* Cu2ZnO3 [F222], kelvin: 600: PBEsol+DMFT on the frontier bands at 600 K, paramagnetic PM-phase bandgap Eg with the frontier bands treated in DMFT 1.9 eV, single-axis long-lived local moment of the paramagnetic phase with the frontier bands treated in DMFT 1 μ_B, instantaneous local magnetic moment along one axis from DMFT on the frontier bands 0.99 μ_B